Within DFT-r2SCAN, lanthanum tungsten nitride (01-12) (space group R3c) (remark: may be polar) is found to have a specific surface energy of 1.70 J m-2.

BaSrLa4Be2O10 (space group P2_1) was studied in DFT-r2SCAN, where its modulus of elasticity in shear equals 60 GPa and its Young's modulus equals 156 GPa.